r2SCAN-D4//ωB97X-D3(BJ) predicts that the gas-phase dissociative ionization e⁻ + Mg(allyl) → Mg⁺ + allyl + 2 e⁻ (remark: not checked against measurements) has a thermochemical threshold energy at 0 K of 8.15 eV. DD-PBE0 on HSE06 geometries predicts that a native O interstitial next to a native O interstitial (O_i–O_i) in alpha-quartz SiO2 (P3_221) (charge +1, spin 1/2, about C2 symmetry, nucleus: Si with 4 O at 1.60 to 1.64 Å, 2.75 Å from the atom with the most spin, mean of 2 alike) has a net spin on the atom (in its Voronoi cell) of 0.000 electrons. rev-vdW-DF2//r2SCAN+rVV10 gives the reaction Ru(chd)(CO)3 → Ru(chd)(CO)2* + CO* (Ru(chd)(CO)3 = tricarbonyl(1,3-cyclohexadiene)ruthenium) at a full inhibitor layer of acetic acid (bound by AcOH → C2H3O2* + ½ H2; 5.6 per nm²) on clean TiN(100) surface (supercell area of 1.78 nm²) (remark: not checked against measurements; from a constrained structure, not a true saddle; its electronic state is in doubt) an activation barrier (from the adsorbed state) of 3.83 eV. transition-state theory on ωB97M-V//r2SCAN+rVV10 gives the reaction [C3H7O]* + HfCp(NMe2)3 → NMe2* + [C3H7O]Hf(C5H5)(NMe2)2 (HfCp(NMe2)3 = (cyclopentadienyl)tris(dimethylamido)hafnium) at a full inhibitor layer of isopropanol (bound by iPrOH + OH* → C3H7O* + H2O; 5.0 per nm²), less one molecule per cell, on non-crystalline HfO2 with 6.7 surface OH groups per square nanometer (1.19 nm² supercell, gas pressure 10 Pa) (remark: not checked against measurements; from a constrained structure, not a true saddle; one patch of a glass that a learned potential made; with estimated vibrations) a Arrhenius activation energy of the reaction from the adsorbed state (250 °C) of 3.81 eV, a log10 of the rate constant of the reaction from the adsorbed state in s⁻¹ (250 °C) of -28.6 and a log10 of the reaction probability per collision (250 °C) of -41.1. r2SCAN meta-GGA predicts that an O atom (bonded to 2 In and 2 Zn; 2.98 Å from the defect) at an O vacancy holding two H (charge 0; as two H on metals; the missing O was bonded to 1 In and 3 Zn; nearest metals Zn at 1.8 Å, In at 2.1 Å, Zn at 2.1 Å, Zn at 2.6 Å and Zn at 3.5 Å) in a-In–Ga–Zn–O with cation ratio In:Ga:Zn = 1:1:2 (remark: such values missed their lab check; a learned potential made the glass) has a quadrupole coupling C_Q of ¹⁷O of -3.25 MHz and a field-gradient asymmetry η of 0.71. DFT (PBEsol) predicts that the band of the bend of SiH bonded to three Si (mixed with the bend of H bonded to Ge and Si; 2 modes per cell) at the reacting site after the step GeH3* → GeH* + H2(g) (at two bonded surface atoms (Si-GeH3 and Si-H)) on Si(110) slab with H atoms on the remaining surface sites (simulation cell of 1.3 nm²) (remark: the product may have lower forms) has a harmonic wavenumber (intensity-weighted mean) of 580 cm-1. r2SCAN + harmonic transition-state theory predicts that a regular In-O bond near the interface of amorphous Al2O3 on amorphous InGaZn4O7 (2.0 Å into the amorphous InGaZn4O7 from interface 2, total charge 0, reaction: among the atoms of In-O + HF, a step that breaks In-O, Zn-F, Zn-O, Zn-O, O-H and Al-O and forms In-F, Zn-O, Zn-O, Zn-F, O-Al, Al-O and O-H) (remark: one path at one site in one model; a more direct path may be much lower; only H's modes are counted; no tunnelling; not checked against measurements) has a kinetic isotope effect on the forward rate, hydrogen over deuterium (at 125 °C) of 1.8, a kinetic isotope effect on the forward rate, hydrogen over deuterium (at 400 °C) of 1.5, a kinetic isotope effect on the reverse rate, hydrogen over deuterium (at 125 °C) of 2.1 and a kinetic isotope effect on the reverse rate, hydrogen over deuterium (at 400 °C) of 1.7. ωB97M-V/SMD//B3LYP-D4 with no outer waters predicts that the uncharged aqueous species [CeF3(H2O)3] (distorted octahedral geometry, doublet spin state) has an intrinsic atomic orbital charge on Ce of 1.45 e, a mean intrinsic atomic orbital charge per F ligand of -0.62 e, a mean intrinsic atomic orbital charge per water ligand of 0.13 e, an intrinsic atomic orbital charge on the most positive H of 0.426 e and a spin population on Ce of 1.01. DFT-LDA predicts that layered hexagonal phase of AlN with a gadolinium cation fraction of 8.33%, constrained to stay flat (epitaxially strained to the (0001) plane of the wurtzite phase at -1% biaxial strain, single Al44Gd4N48 SQS) (remark: the same calculation in HSE06 missed its lab check; 4f levels left out) has a calculated band gap (counting any defect levels) of 2.40 eV. detailed balance with unit sticking on optB88-vdW//rev-vdW-DF2 gives Al(CH3CH(CH2)CH3)2(Me-amd) on Al/Ir-terminated IrAl(110) (Me-amd: N,N'-dimethylacetamidinate) (remark: the same calculation in rev-vdW-DF2 missed its lab check on binding energies) a log10 of the desorption rate constant in s⁻¹ (200 °C) of -3.3, a log10 of the desorption rate constant in s⁻¹ (300 °C) of 1.1 and a log10 of the desorption rate constant in s⁻¹ (400 °C) of 4.1. CCSD(T)//ωB97X-D3(BJ) predicts that electron-impact cracking of BFI2 gas to BFI⁺ + I + 2e⁻ (remark: not checked against measurements) has a thermochemical threshold energy at 0 K of 10.72 eV. DD-r2SCAN + one-dimensional multiphonon theory with HSE06 coupling gives Ir on Al's site in alpha-Al2O3 (R-3c) (net spin 2 μB at charge -2 and 1 μB at charge -3) (remark: one charge is never the lowest (negative U); the spin is unsure; one vibration describes it poorly; such values missed their lab check badly, and real capture can be far faster) a direct multiphonon capture cross-section at 300 K (electron capture at charge -2) of 1.6e-24 cm². RPBE//rev-vdW-DF2 gives the surface reaction CH2CHCCH_ads → CH2CHCC_ads + H_ads on single-crystal Mo(111) an activation barrier from the adsorbed reactant of 0.37 eV and an energy of the transition state relative to the gas-phase reactant of -2.34 eV. scalar-relativistic LDA gives an isolated system of one neutral titanium atom and one neutral bismuth atom (lowest electronic state found, relative to the separated-atom limit) (remark: not checked against measurements) an interaction energy (0.7 Å apart) of 775.8 eV, an interaction energy (0.8 Å apart) of 469.5 eV, an interaction energy (0.9 Å apart) of 298.0 eV and an interaction energy (1 Å apart) of 195.3 eV. LC-ωPBE-D3(BJ)/SMD//B3LYP-D4 predicts that the aqueous cleavage of the Si-O bond of SiF3-OAs(OH)2 (a cluster model of arsenic-doped oxide) by water (+3 explicit H2O, pure H2O, associative) (remark: this method missed its lab check) has a Gibbs energy barrier at 25 °C (largest rise from the reactants or any minimum reached first) of 27.9 kJ/mol and a log10 of the Eyring rate per bond in s⁻¹ (25 °C, in pure water) of 7.9. transition-state theory on ωB97M-V//PBE0-D3(BJ) gives the gas-phase reaction NbCl5 + HF → NbFCl4 + HCl (remark: not checked against measurements; the barrier from the reactants' complex may be much higher) a log10 of the rate per molecule in s⁻¹ under 100 Pa of the co-reactant (200 °C) of 2.8, a log10 of the rate per molecule in s⁻¹ under 100 Pa of the co-reactant (300 °C) of 2.9 and a log10 of the rate per molecule in s⁻¹ under 100 Pa of the co-reactant (400 °C) of 2.9.